Simulation summary

Tl2SiSe3 (P-1, #2) | SOGGA | formation energy per atom: -0.41 eV per atom
Mo4S5Se2Te (Pm) | SCAN+rVV10 (remark: doubtful: it includes the strain energy of another functional's geometry) | formation energy per atom: -0.82 eV per atom
Al2In3P5 (C2, #5) | r2SCAN | formation energy per atom: -0.52 eV per atom
Mg2SiO4 (Fd-3m) | r2SCAN | formation energy per atom: -3.08 eV per atom; vs measured: formation enthalpy -513.3 kcal/mol, or -3.18 eV/atom (spinel, 298 K)